Simulation summary

Q: What does HSEsol give for ZnGaPS (R3m, #160)?
A: The electronic permittivity is 6.98, the lowest optical vibration at Γ is 78 cm⁻¹ and the highest vibration at Γ, with the longitudinal shift is 415 cm⁻¹.

Q: What does HSE06, on the structure from r²SCAN+rVV10 give for K2TlGdI6 (C2, #5)?
A: The electronic permittivity is 3.44.

Task: estimate the HSEsol result for MgZn2Se3 (Cc).
Answer: electronic permittivity 5.46, lowest optical vibration at Γ 55 cm⁻¹ and highest vibration at Γ, with the longitudinal shift 320 cm⁻¹

Q: What does DFT-r2SCAN give for Pb2GeO4 (P42/mbc, #135)?
A: The electronic permittivity is 5.30, the lowest optical vibration at Γ is 29 cm⁻¹, the highest vibration at Γ, with the longitudinal shift is 663 cm⁻¹ and the mean frequency of the polar vibrations is 142 cm⁻¹.

Task: estimate the DFT-r2SCAN result for MgZn2O3 (Imm2, #44).
Answer: electronic permittivity 3.70, lowest optical vibration at Γ 119 cm⁻¹, highest vibration at Γ, with the longitudinal shift 638 cm⁻¹ and mean frequency of the polar vibrations 409 cm⁻¹

Q: What does r²SCANh give for Ba2Ta2O7 (Cmcm, #63)?
A: The electronic permittivity is 4.13, the lowest optical vibration at Γ is 21 cm⁻¹ and the highest vibration at Γ, with the longitudinal shift is 884 cm⁻¹.

Task: estimate the DFT-HSE06 result for Li3Zn2SbO6 (C2/m, #12).
Answer: electronic permittivity 3.44, lowest optical vibration at Γ 95 cm⁻¹ and highest vibration at Γ, with the longitudinal shift 698 cm⁻¹

Task: estimate the DFT-r2SCAN result for HfSi2O6 (C2/c).
Answer: electronic permittivity 2.93, lowest optical vibration at Γ 95 cm⁻¹ and highest vibration at Γ, with the longitudinal shift 1195 cm⁻¹

Q: What does r²SCANh give for Cs2TeO4 (Pnma, #62)?
A: The electronic permittivity is 2.60, the lowest optical vibration at Γ is -14 cm⁻¹ and the highest vibration at Γ, with the longitudinal shift is 846 cm⁻¹.

Task: estimate the HSE06, on the structure from r²SCAN+U result for Ni2Co(PO4)2 (P21/c).
Answer: electronic permittivity 3.14

Task: estimate the r²SCANh result for Ba3CdTa2O9 (P-3m1).
Answer: electronic permittivity 4.20, lowest optical vibration at Γ 79 cm⁻¹ and highest vibration at Γ, with the longitudinal shift 849 cm⁻¹

Q: What does HSE06, on the structure from r²SCAN+U give for MnFe3Nb8O24 (P2, #3)?
A: The electronic permittivity is 4.94.

Q: What does HSE06, on the structure from r²SCAN+U give for Y3WO7 (Cmcm, #63)?
A: The electronic permittivity is 4.20.

Task: estimate the r²SCAN+U result for forsterite (Mg2SiO4) (Pnma, #62).
Answer: electronic permittivity 2.72, lowest optical vibration 103 cm⁻¹, highest vibration at Γ, with the longitudinal shift 1076 cm⁻¹ and polar coupling factor 1/ε∞ − 1/ε0 0.222

Task: estimate the DFT-r2SCAN result for MgNb2O6 (Pbcn, #60).
Answer: electronic permittivity 4.56, lowest optical vibration at Γ 75 cm⁻¹ and highest vibration at Γ, with the longitudinal shift 907 cm⁻¹

Task: estimate the DFT-r2SCAN result for YPtSb (F-43m).
Answer: electronic permittivity 17.89, lowest optical vibration at Γ 125 cm⁻¹, highest vibration at Γ, with the longitudinal shift 187 cm⁻¹ and mean frequency of the polar vibrations 146 cm⁻¹

Q: What does B3LYP give for CuAu-ordered InGaP2 (P-4m2)?
A: The electronic permittivity is 9.58, the lowest optical vibration at Γ is 91 cm⁻¹ and the highest vibration at Γ, with the longitudinal shift is 361 cm⁻¹.

Q: What does DFT-r2SCAN give for Sr2Nb2O7 (P-1, #2)?
A: The electronic permittivity is 3.74, the lowest optical vibration at Γ is 49 cm⁻¹ and the highest vibration at Γ, with the longitudinal shift is 849 cm⁻¹.

Task: estimate the r²SCANh result for Ga4TiO8 (C2/m).
Answer: electronic permittivity 3.88, lowest optical vibration at Γ 75 cm⁻¹ and highest vibration at Γ, with the longitudinal shift 823 cm⁻¹

Task: estimate the DFT-r2SCAN result for CdAlSbTe (R3m, #160).
Answer: electronic permittivity 9.05, lowest optical vibration at Γ 40 cm⁻¹ and top vibration frequency 316 cm⁻¹

Q: What does r²SCANh give for Ga2BAs3O12 (P63/m, #176)?
A: The electronic permittivity is 2.99, the lowest optical vibration at Γ is 77 cm⁻¹ and the highest vibration at Γ, with the longitudinal shift is 1448 cm⁻¹.

Q: What does DFT-HSE06 give for Sr2PbO4 (Cmce)?
A: The electronic permittivity is 3.96, the lowest optical vibration at Γ is -82 cm⁻¹ and the highest vibration at Γ, with the longitudinal shift is 661 cm⁻¹.

Q: What does r²SCANh give for Mg2SnGeN4 (Pmn21, #31)?
A: The electronic permittivity is 4.86, the lowest optical vibration at Γ is 109 cm⁻¹ and the highest vibration at Γ, with the longitudinal shift is 791 cm⁻¹.

Task: estimate the HSE06, on the structure from r²SCAN+U result for Tl2V3O8 (P4bm).
Answer: electronic permittivity 3.88

Q: What does r²SCANh give for Ba3W2O9 (R-3c, #167)?
A: The electronic permittivity is 3.78, the lowest optical vibration at Γ is 58 cm⁻¹ and the highest vibration at Γ, with the longitudinal shift is 884 cm⁻¹.

Task: estimate the PBE0 result for ilmenite-type ZnTiO3 (R-3).
Answer: electronic permittivity 4.74, lowest optical vibration at Γ 135 cm⁻¹ and highest vibration at Γ, with the longitudinal shift 789 cm⁻¹

Task: estimate the r²SCANh result for Ca3MoO6 (P21/c, #14).
Answer: electronic permittivity 4.16, lowest optical vibration at Γ 86 cm⁻¹ and highest vibration at Γ, with the longitudinal shift 799 cm⁻¹

Q: What does r²SCANh give for NaErTi2O6 (Pmn21, #31)?
A: The electronic permittivity is 5.12, the lowest optical vibration at Γ is 100 cm⁻¹ and the highest vibration at Γ, with the longitudinal shift is 833 cm⁻¹.

Task: estimate the r²SCANh result for La(CN2)Cl (P21/m).
Answer: electronic permittivity 4.23, lowest optical vibration at Γ 76 cm⁻¹ and highest vibration at Γ, with the longitudinal shift 2207 cm⁻¹

Q: What does DFT-r2SCAN give for Ti3GeO8 (Amm2)?
A: The electronic permittivity is 6.07, the lowest optical vibration at Γ is 106 cm⁻¹, the highest vibration at Γ, with the longitudinal shift is 837 cm⁻¹ and the mean frequency of the polar vibrations is 160 cm⁻¹.

Task: estimate the r²SCANh result for Ba4SrO5 (I4/m, #87).
Answer: electronic permittivity 3.67, lowest optical vibration at Γ 77 cm⁻¹ and highest vibration at Γ, with the longitudinal shift 428 cm⁻¹

Task: estimate the DFT-r2SCAN result for Y2CrO6 (I-42m, #121).
Answer: electronic permittivity 4.05, lowest optical vibration at Γ 74 cm⁻¹, highest vibration at Γ, with the longitudinal shift 1049 cm⁻¹ and mean frequency of the polar vibrations 137 cm⁻¹